DFT results

Calculations on Au2Cu3La3 in #63 with r²SCAN yield an average volume of lanthanum atoms by Bader partitioning of 23.6 Å^3, an average volume of copper atoms by Bader partitioning of 20.5 Å^3 and an average volume of gold atoms by Bader partitioning of 27.3 Å^3.
With r2SCAN shifted to the HSE06 gap, we obtain for LaP3O9·3H2O in P-6 an energy at which direct absorption first reaches 1 per micrometre of 7.68 eV, a calculated absorption onset energy minus bandgap of 0.28 eV, an energy at which direct absorption first reaches 10 per micrometre of 7.85 eV, an α at 589 nm (direct transitions only) of 0.00 per μm and a photovoltaic efficiency limit of a 0.5 μm film from direct optical transitions of 0.0 %.
With HSE06, we obtain for NH4Ti(C2O4)2·2H2O in #181 a calculated E_gap of 2.83 eV.
With r²SCAN, we obtain for Au3Ga2Bi in Pmmn a second-order elastic constant C44 of 27.5 GPa, a second-order elastic constant C55 of 14.4 GPa and a second-order elastic constant C66 of 32.3 GPa.
Calculations on Ca2CoIrO6 in #2 with HSE06 yield a calculated smallest direct gap of 1.47 eV.
With r2SCAN+rVV10, we obtain for CuK2NbS4 in #70 a hole effective mass along [001] of 0.85 mₑ, a hole effective mass along a of 1.1 mₑ and a hole effective mass along b of 2.8 mₑ.
With r²SCAN, we obtain for CuMgZr in #189 an average volume of magnesium atoms by Bader partitioning of 6.2 Å^3, an average volume of zirconium atoms by Bader partitioning of 19.2 Å^3 and an average volume of copper atoms by Bader partitioning of 29.0 Å^3.
With r²SCAN, we obtain for BaCaPd in #11 a ρ × λ (worst axis) of 76.0 ×10⁻¹⁶ Ω m².